PBEsol predicts that orthorhombic O4SnW [Pnna] (-1% isotropic strain within the (100) plane) has a strain energy of 1.848 meV per atom and a mean in-plane normal stress in the tension-positive convention of -1.872 GPa.

PET-OMAD-S (machine-learned potential) gives 10H-SiC [P3m1] (+2% uniaxial strain along [1-100]) a strain energy of 5.626 meV per atom and a longitudinal stress in uniaxial tension (+) or compression (−) of 8.669 GPa.

MACE-MPA-0+D3(BJ) (machine-learned potential) gives orthorhombic HfO8Ti3 [Immm] (uniaxial strain ε = +2% along [010]) a strain energy of 5.125 meV per atom and a longitudinal stress in uniaxial tension (+) or compression (−) of 7.304 GPa.

PET-MAD-S 1.6 (machine-learned potential) gives cubic In3N4Sc [Pm-3m] (uniaxial strain ε = -1.2% along [111]) a strain energy of 1.831 meV per atom and a longitudinal stress in uniaxial tension (+) or compression (−) of -3.933 GPa.

PET-OMat-S (machine-learned potential) predicts that orthorhombic C4Co4SrY [F222] ((001) biaxial strain, ε∥ = -3%, ε⊥ = 0) has a strain energy of 28.97 meV per atom and a mean in-plane normal stress in the tension-positive convention of -14.31 GPa.

PBE+D3 gives 1T-stannic selenide (uniaxial strain ε = +3% along [1-100]) a strain energy of 6.095 meV per atom and a longitudinal stress in uniaxial tension (+) or compression (−) of 2.468 GPa.

PET-OMat-S (machine-learned potential) predicts that CaCu5-type Co5La (+1.6% isotropic strain within the (11-20) plane) has a strain energy of 1.042 meV per atom and a mean in-plane normal stress in the tension-positive convention of 0.969 GPa.

MACE-MPA-0 (machine-learned potential) gives orthorhombic PbSr [Cmcm] (uniaxial strain ε = +2% along [100]) a strain energy of 2.098 meV per atom and a longitudinal stress in uniaxial tension (+) or compression (−) of 0.911 GPa.

EAM (force field) predicts that hexagonal Co6MoW [P-6m2] (uniaxial strain ε = +1.5% along [11-20]) has a strain energy of -44.75 meV per atom and a longitudinal stress in uniaxial tension (+) or compression (−) of -9.923 GPa.

TPSS gives tetragonal Pb2SSe [P4/mmm] (uniaxial strain ε = +2% along [001]) a strain energy of 4.189 meV per atom and a longitudinal stress in uniaxial tension (+) or compression (−) of 2.287 GPa.

PET-MAD-S 1.6 (machine-learned potential) predicts that rhombohedral Co3GePtSi3 [R3] (-2.4% isotropic strain within the (0001) plane) has a strain energy of 9.949 meV per atom and a mean in-plane normal stress in the tension-positive convention of -5.982 GPa.

GFN1-xTB (tight binding) gives orthorhombic B3N2P [Imm2] (+4.5% [001]/[100] shear strain) a strain energy of 12.90 meV per atom and a shear stress σs of 11.76 GPa.

SevenNet-0 (machine-learned potential) predicts that tetragonal AgIn2Sn2 [I4mm] (-2.25% isotropic strain within the (001) plane) has a strain energy of 1.538 meV per atom and a mean in-plane normal stress in the tension-positive convention of -0.448 GPa.

PBE gives trigonal CdS2Se2Zn3 [P3m1] (uniaxial strain ε = -1.2% along [1-100]) a strain energy of 0.779 meV per atom and a longitudinal stress in uniaxial tension (+) or compression (−) of -0.816 GPa.

PBEsol gives monoclinic PZT 60/40 [Cm] (uniaxial strain ε = -1% along [100]) a strain energy of 0.935 meV per atom and a longitudinal stress in uniaxial tension (+) or compression (−) of -1.570 GPa.

CHGNet 0.3.0 (machine-learned potential) predicts that cubic rhenium ditelluride [Pa-3] (-1.6% isotropic strain within the (110) plane) has a strain energy of 5.150 meV per atom and a mean in-plane normal stress in the tension-positive convention of -2.133 GPa.